Computed values

At the DD-PBE0 level, N on O's site in amorphous InGaZnO4 of low density (5.24 g/cm³) (at an O site originally bonded to Ga at 1.82 Å, Zn at 1.90 Å, In at 2.11 Å, Fermi level at the conduction band minimum, against ½N2 and ½O2) (remark: a learned potential made the glass; not checked against measurements, and a related check on crystals missed; a single hole may be bound too weakly; one site in one model) shows a formation energy in charge state 0 of 4.66 eV. According to r²SCAN+rVV10//rev-vdW-DF2, WBr on the (110) surface of tungsten (remark: the same calculation in rev-vdW-DF2 missed its lab check; some starts fell apart, so it may be short-lived) has a ΔEf (vs. W(s), HBr(g), H2(g)) of -0.87 eV. At the RPBE//rev-vdW-DF2 level, CN adsorbed on Al-terminated RuAl(100) (remark: the same calculation in rev-vdW-DF2 missed its lab check) shows a reaction energy to form it from the gases CH4, NH3 and H2 of 2.21 eV. According to HISS, self-trapped holes (a peroxide at charge +2) in amorphous In-Ga-Zn oxide (In:Ga:Zn = 3:1:1) (on atoms within a few Å of an O site at the top of the valence band, originally bonded to Zn at 1.88 Å, Zn at 1.97 Å, In at 2.09 Å, Fermi level at the conduction band minimum, against the perfect film) (remark: a learned potential made the glass; not checked against measurements, and a related check on crystals missed; one site in one model) has a formation energy in charge state +2 of 4.32 eV. At the rev-vdW-DF2 level, SiClI adsorbed on Si-terminated TiSi(210) (axes b < c < a) (remark: this method missed its lab check) shows an E_f (vs. HCl(g), SiH4(g), HI(g), H2(g)) of -2.90 eV. At the rev-vdW-DF2 level, CHCHCHCCH* on NiSi(010) (Ni/Si termination, cell with b < a < c) (remark: this method missed its lab check) shows a formation energy (reference species: CH4(g), H2(g)) of 5.14 eV. At the RPBE//rev-vdW-DF2 level, CHCHCHCHCHCH on the (110) surface of molybdenum (remark: the same calculation in rev-vdW-DF2 missed its lab check) shows a formation energy (reference species: CH4(g), H2(g)) of 5.98 eV. At the optB88-vdW//rev-vdW-DF2 level, SiH/TaSi2(10-12) (Si-terminated) (remark: the same calculation in rev-vdW-DF2 missed its lab check) shows a formation energy (reference species: SiH4(g), H2(g)) of -0.55 eV. At the DFT-r2SCAN level, Cl_i defect in amorphous In-Ga-Zn oxide, cation ratio In:Ga:Zn = 1:3:2 (at a site where it rests at charge -1 as a chloride ion, with Cl bonded to Ga at 2.42 Å, In at 2.70 Å, Zn at 2.78 Å, Fermi level at the conduction band minimum, against ½Cl2) (remark: a learned potential made the glass; not checked against measurements; one site in one model) shows a formation energy in charge state -1 of -1.03 eV. According to r²SCAN+rVV10//rev-vdW-DF2, C2H5 adsorbate on the silicon-terminated (112) face of tetragonal-phase WSi2 (remark: the same calculation in rev-vdW-DF2 missed its lab check) has a formation energy (reference species: CH4(g), H2(g)) of 0.18 eV. At the DFT-HSE06 level, a Si vacancy defect near the (001) Si/HfO2 interface (0.3 Å into the Si from interface 1, the upper (001) face of Si against HfO2, at a site bonded to 2 O + 2 Si, Fermi level at the VBM of Si, against Si) (remark: one site in one model; includes a wider rearrangement of the stack; not converged with the cell's size; not checked against measurements) shows a defect formation energy in charge state -1 of 4.19 eV and a defect formation energy in charge state -2 of 5.00 eV. At the RPBE//rev-vdW-DF2 level, CHC(O)CCO on the (211) surface of iridium (remark: the same calculation in rev-vdW-DF2 missed its lab check) shows a reaction energy to form it from the gases CH4, H2O and H2 of 6.85 eV. According to RPBE//rev-vdW-DF2, SiCl adsorbed on the Si-terminated (10-11) surface of hexagonal MoSi2 (remark: the same calculation in rev-vdW-DF2 missed its lab check) has a reaction energy to form it from the gases SiH4, HCl and H2 of -1.22 eV. According to rev-vdW-DF2, cyclo[CCHCH2CH2CHCHCHCH] on the Si termination of IrSi(011) (axis setting b < a < c) (remark: this method missed its lab check) has a formation energy (reference species: CH4(g), H2(g)) of 7.85 eV. According to DFT-r2SCAN, F at an interstitial site in amorphous Ga-Zn oxide (Ga:Zn = 5:1 at. ratio) (site where it relaxes to a fluoride ion in charge state -1, F coordinated to two Ga atoms at 1.96 and 2.00 Å, EF at the CBM, relative to ½F2) (remark: a learned potential made the glass; not checked against measurements; one site in one model) has a formation energy in charge state -1 of -3.66 eV. At the r²SCAN+rVV10//rev-vdW-DF2 level, CHNH adsorption on Ru/Si-terminated CsCl-type RuSi(110) (remark: the same calculation in rev-vdW-DF2 missed its lab check) shows a reaction energy to form it from the gases CH4, NH3 and H2 of 1.83 eV. According to RPBE//rev-vdW-DF2, adsorbed CCC on Co/Si-terminated CoSi(100) (remark: the same calculation in rev-vdW-DF2 missed its lab check) has a formation energy (reference species: CH4(g), H2(g)) of 6.86 eV. According to HSE06 (relaxed in HSE06), an interstitial O2 in amorphous InGaZnO_x (In:Ga:Zn = 2:1:1) (for EF at the CB minimum and a reservoir of O2 gas, at the edge of a void where it settles at charge 0 as triplet O2 with a 2.43 Å O–Zn bond, the remaining O having zero metal coordination) (remark: a learned potential made the glass; not checked against measurements, and a related check on crystals missed; without dispersion; one site in one model) has a formation energy in charge state 0 of 0.45 eV, a formation energy in charge state -1 of 0.31 eV and a formation energy in charge state -2 of -0.55 eV. At the r²SCAN+rVV10//rev-vdW-DF2 level, CHOH adsorbed on Al/Rh-terminated RhAl(110) (remark: the same calculation in rev-vdW-DF2 missed its lab check) shows a reaction energy to form it from the gases CH4, H2O and H2 of 1.74 eV. At the DFT-r2SCAN level, the carbon interstitial (C_i) in the vicinity of the SiO2–4H-SiC(11-20) interface (0.9 Å into the 4H-SiC from interface 1, bonded to 1 C + 2 Si at charge +2, bonded to 1 C + 3 Si at charge -2, Fermi level at the VBM of 4H-SiC, against graphite) (remark: one site in one model; a lower state of another sort isn't counted; not checked against measurements) shows a defect formation energy in charge state -1 of 6.26 eV. According to rev-vdW-DF2, Al(CH3)2ClF/Al3Ta(110) (Al-terminated) (remark: this method missed its lab check) has a formation energy (reference states: Al(s), CH4(g), HCl(g), HF(g), H2(g)) of -3.29 eV. At the optB88-vdW//rev-vdW-DF2 level, Al(CH3)3Cl on the (111) surface of rhodium (remark: the same calculation in rev-vdW-DF2 missed its lab check; a pose with a barely broken bond is lower; some starts fell apart, so it may be short-lived) shows a formation energy w.r.t. Al(s) + CH4(g) + HCl(g) + H2(g) of -0.52 eV. At the RPBE//rev-vdW-DF2 level, acac adsorbed on Al/Ni-terminated NiAl(110) precovered with 12.8 Al per nm² (0.94 nm² cell, acac: acetylacetonate) (remark: the same calculation in rev-vdW-DF2 missed its lab check on clean surfaces; the surface itself rearranges) shows a reaction energy to form it from the gases CH4, H2O and H2 of 5.44 eV and a change in adsorption energy relative to the clean surface (positive = weaker binding) of -0.38 eV. At the r²SCAN+rVV10//rev-vdW-DF2 level, SiOC(CH3)(CHC(CH3)(O)) adsorbed on Ru(0001) (remark: the same calculation in rev-vdW-DF2 missed its lab check; some starts fell apart, so it may be short-lived) shows an E_f (vs. CH4(g), H2O(g), SiH4(g), H2(g)) of 2.76 eV.